DFT results

We ran DD-PBE0 on HSE06 geometries on the (V_Al + Cl_O) complex in α-aluminum oxide (charge -1, spin 1/2, about C1 symmetry, nucleus: Al with 6 O at 1.82 to 1.99 Å, 1.93 Å from the atom with the most spin) (remark: the sign means little, as η is near 1) and found that its quadrupole coupling eQVzz/h of ²⁷Al is 3.04 MHz.
We ran PBEsol on HSE06 geometries on the point defect N_Al in aluminum nitride (charge +1, spin 1/2, about Cs symmetry, nucleus: Al with 4 N at 1.86 to 2.09 Å, 3.09 Å from the atom with the most spin, mean of 2 alike) and found that its quadrupole coupling eQVzz/h of ²⁷Al is 10.4 MHz and its net spin on the atom (in its Voronoi cell) is 0.006 electrons.